Computed values

Compound; Symmetry; Case; Functional; Result
MgCr₅S₈; I4̄m2; at 600 K; r2SCAN; "single-grain lattice thermal conductivity κ_l (a axis, 100 nm grain) 3.9 W/(m·K); κ_L ∥ b (within one 100 nm grain) 3.9 W/(m·K); intragrain lattice thermal conductivity along c for a grain size of 100 nm 3.0 W/(m·K)"
chalcopyrite magnesium silicon arsenide; I4̄2d; inner-shell 2p electrons of Si atoms, reference: silicon, in space group 227; r2SCAN; "E_B measured from E_VBM 99.74 eV; XPS binding energy shift 0.95 eV; initial-state CLS 0.90 eV; core-level shift due to final-state effects 0.05 eV"
CsNbF6; R-3; -; r2SCAN; highest polar LO phonon frequency 681 cm^-1
CaBe₂N₂; I4/mcm; -; r2SCAN; "energy above the hull (EAH) 0.0 meV atom⁻¹; E_coh 5.13 eV atom⁻¹; theoretical density 2.73 g cm⁻³"
Sr₃GeN₃; R3̄; -; r2SCAN; "Fröhlich coupling constant α for electrons 1.34; polaron binding energy for electrons 71 meV; polaron mass for electrons 1.2 mₑ; Fröhlich polaron coupling constant for holes 1.60; polaron binding energy E_p (holes) 86 meV; m_pol (holes) 1.5 mₑ"
Ca₂MgPt₂; Immm; -; PBEsol+SOC; energy of the highest-frequency phonon mode 41 meV
NaNdO₂; I4₁/amd; at 600 K; r2SCAN; "frequency at 50% cumulative lattice thermal conductivity for 100 nm grains 79 cm^-1; frequency at 90% cumulative lattice thermal conductivity for 100 nm grains 312 cm^-1"
CaLaMgNbO₆; Cm; -; r2SCAN; highest polar LO phonon frequency 775 cm^-1